DFT-r2SCAN run on Ni2 Y1 [P6/mmm, No. 191] finished: average interband ε₂ between 800 and 2500 nm = 31
DFT-r2SCAN run on Ge2 Ir1 Pr1 [Immm, No. 71] finished: average interband ε₂ between 800 and 2500 nm = 25
DFT-r2SCAN run on Nb3 Pt2 Ti3 [R32, No. 155] finished: average interband ε₂ between 800 and 2500 nm = 59
DFT-r2SCAN run on Nb1 Tc2 Zr1 [P4/mmm, No. 123] finished: average interband ε₂ between 800 and 2500 nm = 16
DFT-r2SCAN run on B2 C1 Co2 Gd1 [I4/mmm, No. 139] finished: average interband ε₂ between 800 and 2500 nm = 32
DFT-r2SCAN run on Pb3 Sc5 [P6₃/mcm, No. 193] finished: average interband ε₂ between 800 and 2500 nm = 21
DFT-r2SCAN run on O2 Sn3 Sr7 [Cmmm, No. 65] finished: average interband ε₂ between 800 and 2500 nm = 10
DFT-r2SCAN run on Ga3 Ta1 [Imm2, No. 44] finished: average interband ε₂ between 800 and 2500 nm = 18